First-principles data

Ag(111) under 3% of biaxial tension by r2SCAN+rVV10 → work function φ 4.4 eV
SiH/Mo(111), 1.2 nm² cell by RPBE//rev-vdW-DF2 → adsorbate formation energy averaged over the layer, 0.8 nm⁻², with chemical potentials set by SiH₄(g) and H₂(g) -1.69 eV, adsorbate formation energy averaged over the layer, 5.8 nm⁻², with chemical potentials set by SiH₄(g) and H₂(g) -1.94 eV, adsorbate formation energy averaged over the layer, 9.2 nm⁻², with chemical potentials set by SiH₄(g) and H₂(g) -1.49 eV, adsorbate formation energy averaged over the layer, 10.0 nm⁻², with chemical potentials set by SiH₄(g) and H₂(g) -1.43 eV, adsorbate formation energy averaged over the layer, 10.8 nm⁻², with chemical potentials set by SiH₄(g) and H₂(g) -1.32 eV, adsorbate formation energy averaged over the layer, 11.6 nm⁻², with chemical potentials set by SiH₄(g) and H₂(g) -1.20 eV
P-doped silica glass (PSG, atomic P/Si = 1/8, Si₃₂P₄O₇₄ supercell), one CO2 molecule by transition-state theory on PBE0-D3(BJ) on r2SCAN+rVV10 geometries (remark: not checked against measurements; the glass is a bond-switching model; uncertain by an order of magnitude or more; a real film may be far more permeable; in some cells what the saddle joins is unconfirmed, or the barrier is only a lower bound for its path) → dilute-gas permeability at 200 °C (log10 of the value in mol/(m s Pa), median of 5 cells) -24.8, dilute-gas permeability at 400 °C (log10 of the value in mol/(m s Pa), median of 5 cells) -22.1, dilute-gas permeability at 900 °C (log10 of the value in mol/(m s Pa), median of 5 cells) -19.3
amorphous mixed oxide of indium, gallium and zinc in the atomic proportions 1:3:2, O atom (bonded to 1 Ga and 3 Zn; 3.45 Å from the defect) at an O vacancy holding one H (charge +1; as H on metal; the missing O was bonded to 1 In, 1 Ga and 2 Zn; nearest metals Ga at 1.8 Å, Zn at 1.9 Å, In at 2.4 Å, Zn at 2.6 Å and Ga at 3.6 Å) by r²SCAN (remark: not checked against measurements; a learned potential made the glass; without the cell's charged background, about 0.2 eV higher per unit of positive charge; with the core hole its sign may differ) → ΔE_B(O 1s, initial state) with respect to the pristine-film O average 0.34 eV, defect-induced initial-state shift in the O 1s binding energy of the same atom -0.06 eV